DFT results

ZnInGaO4 (R3m), Ti on Zn's site, ordered model, charge +2, no free-carrier scattering, 1e20 defects/cm³ / HSE06 (partly with r²SCAN force constants) + T-matrix and Boltzmann transport (remark: the same calculation in r2SCAN missed its lab check on dopants that give free carriers; the defect's scattering is probably a little low; the real, disordered material conducts heat much less well) / mean phonon-defect scattering rate from the force-constant change alone (0.5 THz): 0.013 ns⁻¹ / mean phonon-defect scattering rate from the force-constant change alone (1 THz): 0.30 ns⁻¹
V_Si defect near SiO2-covered Si(001) (model 3), 3.4 Å into the Si from interface 1, Si coordination 4 / HSE06 (remark: one site in one model; shallow levels aren't counted; a nearby site is lower; a lower state of another sort isn't counted; includes a wider rearrangement of the stack) / stable charge with the Fermi level at the VBM of Si: 0.00 e / stable charge with the Fermi level at the CBM of Si: -1 e